We ran PBEsol on LiVF4 (I4_1md, #109) (remark: doubtful) and found that its density of states within about 0.4 eV of the Fermi energy is 0.510 states/eV per atom and its spin polarization near the Fermi level is 100 %.

When ZrTiInN (P-6m2) (-1.5% biaxial strain in the (0001) plane) is calculated with PBE, the unit-cell parameter a is 3.145 Å, the unit cell dimension c is 14.75 Å, the theoretical density is 7.040 g/cc, the mean NN distance is 2.385 Å, the shortest N–X distance (X in the first shell) is 2.099 Å and the longest N–X distance (X = first-shell neighbor) is 2.269 Å.

We ran MACE-MPA-0 (machine-learned potential) on Ti2Ga2SnGe (P4mm, #99) (-3.6% biaxial strain in the (001) plane, other dimensions held) and found that its E_strain is 29.14 meV/atom and its average of the two in-plane principal stresses (tension taken as positive) is -7.992 GPa.

We ran PET-OMat-S+D3(BJ) (machine-learned potential) on WMoSe4 (P-6m2, #187) (-0.8% biaxial strain in the (0001) plane) and found that its volume is 19.7 Å³ per atom.